Compound, Space group, System, Theory, Result
MnInAs, P4/nmm, transition: Néel, PBE linear response, Curie-Weiss temperature by linear response -921 K
potassium dithioferrate, C2/c, transition: Néel, r²SCAN linear response, Curie-Weiss temperature by linear response -2307 K; magnon bandwidth by linear response 237 meV; magnon speed by linear response 97.9 km/s
NH4FeS2, C2/m, transition: Néel, r²SCAN linear response, Curie-Weiss temperature by linear response -2406 K; magnon bandwidth by linear response 244 meV; magnon speed by linear response 100.2 km/s
LiNiMoCl6, P2221, transition: Néel, PBE+U linear response, Curie-Weiss temperature by linear response -218 K